First-principles data

Si(100)-(2×1), with one NH2 and one H on each dimer, and every NH2 on the same side of the row, band of the Si-N stretch of NH2 bonded to Si (mixed with the motion of the slab's own bonds; one mode per cell) at the reacting site before the step N-H* + SiMe3(NMe2) → N-SiMe3* + HNMe2, 1.2 nm² cell
functional: r2SCAN+rVV10
wave number (harmonic): 803 cm⁻¹
harmonic wavenumber with deuterium substituted for hydrogen: 761 cm⁻¹